Computed values

AuBiS2 (gold bismuth sulfide) in R-3m, #166
functional: DFT (LDA)
theoretical bandgap: 0.6 eV

WNi3Pt in Cm
functional: PET-OMat-S (machine-learned potential)
modulus of rigidity (Hill average): 92.41 GPa
Hill-averaged Young's modulus: 245.1 GPa
highest zone-center phonon frequency of the computed cell: 238.4 cm-1
mixing energy relative to WNi4 and WPt4 in the I4/m structure: -30.94 meV/atom
Poisson's ratio (Hill): 0.326
longitudinal sound velocity v_l (polycrystalline): 4.969 km s⁻¹

LaYO4 (lanthanum yttrium oxide) in Cm, #8
functional: DFT (PBEsol)
static dielectric constant κ: 15

Ca-Pt-In compound Ca2PtIn in P4/mmm, #123
functional: PET-MAD-S 1.6 (machine-learned potential)
remark: without LO-TO splitting
top zone-centre optical mode: 230 cm-1

MgCd3STe3 in Amm2
functional: PET-OMat-S (machine-learned potential)
compression modulus: 38 GPa

KRhS2 (potassium rhodium sulfide) in R-3m, #166
functional: PBEsol+DMFT
maximum long-time d-shell magnetic moment in the paramagnetic phase: 0.000 μ_B
maximum instantaneous local moment of a d shell: 1.162 μ_B

Ni2B (nickel boride) in I4/mcm, #140, (001) biaxial strain, ε = +2%
functional: hybrid DFT (HSE06)
lowest Γ-point phonon frequency excluding acoustic modes (imaginary reported as negative): 122.5 cm-1

geikielite (MgTiO3) in R-3, -3% uniaxial strain along [0001]
functional: DFT (PBEsol)
total energy per atom referenced to zero strain: 7.052 meV/atom
uniaxial stress (tension positive): -7.070 GPa